Q: What does PBEsol give for TiWO5 in Pmn21, no. 31 (pressurized to 5 GPa)?
A: The cell volume per atom is 12.7 Å³/atom.

Q: What does r²SCAN give for BaZnAsF in P4/nmm, no. 129 (-0.8% [100] uniaxial strain)?
A: The cell volume per atom is 21.3 Å³/atom.